First-principles data

rhombohedral ordered Cd₀.₅Zn₀.₅SnO₃ (R3), neutral Sn vacancy (site 2 of 2), supercell of 40 atoms | DFT (PBE) | total spin magnetic moment of the cell: 4 μ_B | maximum local spin moment: 0.466 μ_B
C15 ZrV2 (Fd-3m), Hf substituting for Zr, 1 in 8 | SCAN (remark: doubtful: it includes the strain energy of another functional's geometry) | substitution energy E_sub: -0.04 eV
InGa4P3As2 (Cm), (010) surface, 4.0 Å film | DFT (PBEsol) | IP: 5.38 eV
monoclinic ordered Si₃Ge₀.₅Sn₁.₅C (Cm) | SevenNet-0 (machine-learned potential) (remark: doubtful: it relaxed to a cell whose proportions differ from the given one's by over 8%) | K0: 69 GPa
B2 ruthenium monosilicide | DFT (PBEsol) | lattice parameter a: 2.910 Å [expt.: a = 2.9 Å (α, CsCl type)]
orthorhombic intermetallic Ti₃Sn (Cmcm) | PW91 (remark: doubtful: it includes the strain energy of another functional's geometry) | ΔHf: -0.28 eV per atom
orthorhombic silica(010) surface (Pna2₁), 14.1 Å slab | DFT (PBE) (remark: doubtful: it includes the strain energy of another functional's geometry) | surface formation energy: 1.92 J/m² [expt.: SiO2 (amorphous): mean surface energy 0.26 J/m² (296 K, total surface energy (enthalpy), heat of solution)]
In2AlAs2Sb (Imm2) | DFT (PBE) | lattice parameter a: 4.360 Å | cell parameter along the b axis: 4.396 Å | cell length c: 18.58 Å
NiAl, (110) film, about 12 Å thick, with Pt for the outermost Al | DFT (PBEsol) | work function: 5.27 eV
L12 Au₃Ag | EAM (force field) | VRH shear modulus G: 32.22 GPa | VRH-averaged elastic modulus E: 90.43 GPa | mixing enthalpy (reference states: Ag and Au, both in space group Fm3̄m): -3.974 meV atom⁻¹
orthorhombic VNbO₄ (vanadium niobium oxide) (F222) | DFT (PBEsol) | cell volume per atom: 11.9 Å³/atom
CsCl-type cesium hydride(110) surface, 16.3 Å slab | DFT (PBEsol) | electron affinity (EA): 0.70 eV
B₂CS, two-dimensional structure | DFT (PBEsol) | CBM effective mass: 0.46 m0
tetragonal GaAl₂P₃ (gallium aluminum phosphide) (I4̄m2), (100)-oriented surface, 7.7 Å slab | DFT-LDA | IP: 5.67 eV
GaInAsSb (P3m1), neutral Cu interstitial, 36-atom cell, from the pure elements | DFT-LDA (remark: doubtful) | E_form: 1.32 eV
tetragonal ordered NaMnAs₀.₅Sb₀.₅ (P4mm), Zr substituting for Na (9-fold site), 1 out of 8 | DFT (PBEsol) (remark: doubtful: the moment doesn't fit the electron count, so bands are partly filled on this k-mesh) | total spin magnetic moment of the cell: 0.634 μ_B | maximum local spin moment: 3.370 μ_B
tungsten(111) surface, 7.4 Å slab | DFT-LDA | work function: 4.60 eV [expt.: work function 4.6 eV ((111) face, clean substrate before CO adsorption)]
hexagonal CoVTe₄ (cobalt vanadium telluride) (P6̄m2) | rev-vdW-DF2 | lattice parameter a: 3.604 Å | cell length c: 12.90 Å
trigonal SrZn₂Sb₂ (strontium zinc antimonide) (P3̄m1), (112̄0)-oriented surface, 6.7 Å slab | r2SCAN meta-GGA (remark: doubtful: it includes the strain energy of another functional's geometry) | surface formation energy: 0.51 J/m²
C (Fd-3m), (111) surface, 10.3 Å film, hydrogen-capped | DFT (PBEsol) | IP: 3.47 eV
L12 Ni₃Mn(111) surface, 8.1 Å slab | PET-OMat-S (machine-learned potential) | surface formation energy: 2.06 J/m²
monoclinic manganese pyrovanadate (C2/m), P substituting for O (4-fold site), 1 out of 21 | r2SCAN meta-GGA | total spin magnetic moment of the cell: 29 μ_B | maximum local spin moment: 3.866 μ_B
ordered AsSbSe₀.₅S₂.₅, two-dimensional structure | DFT (PBEsol) | mean nearest-neighbour (NN) spacing: 2.511 Å | height difference Δz between the highest and lowest atoms: 6.468 Å | lattice parameter a: 3.742 Å | cell parameter along the b axis: 6.582 Å | average distance from S to its 3 nearest neighbors: 2.643 Å
rhombohedral YInCl₂ (yttrium indium chloride) (R3m), two-dimensional structure, number of layers: 1 | PET-MAD-S 1.6 (machine-learned potential) (remark: doubtful: it includes the strain energy of another functional's geometry) | ΔHf: -1.34 eV per atom
CSi3 (P3m1), As substituting for C (site 1 of 2), 1 in 8 | DFT-LDA | density of states within about 0.4 eV of the Fermi energy: 0.153 states/eV per atom
Li2Cr3TeO8 (R-3m), In substituting for Cr, 1 in 6 | DFT (PBEsol) | lattice parameter a: 5.931 Å | cell length c: 15.33 Å | average distance from the impurity site to the 6 nearest atoms: 2.170 Å | volumetric strain based on volume per atom: 3.637 %
zinc-blende AlAs (F-43m), (110) surface, 4.0 Å film | r2SCAN meta-GGA | theoretical band gap Eg: 2.34 eV [expt.: bulk AlAs (zincblende, F-43m): band gap 2.13 eV (300 K, indirect)]
Ba3SrF8 (Pm-3m) | PET-MAD-S 1.6+D3(BJ) (machine-learned potential) | ΔHf: -4.26 eV per atom
germanium nitride, (0001)-oriented film, about 8 Å thick, with phosphorus in place of the outermost nitrogen | PBE0@PBE | electron affinity (EA): 4.16 eV
orthorhombic ordered W₀.₇₅Mo₀.₂₅(010) surface (Cmmm), 4.5 Å slab | r2SCAN meta-GGA | density of states within about 0.2 eV of the Fermi energy: 0.860 states/eV per atom
orthorhombic ordered MnGa₀.₅Al₀.₅(110) surface (Pmmm), 13.0 Å slab | DFT (PBEsol) | maximum local spin moment: 2.964 μ_B
monoclinic GeSi₂N₄(010) surface (P2₁/m), 5.9 Å slab | DFT (PBEsol) | theoretical band gap Eg: 1.60 eV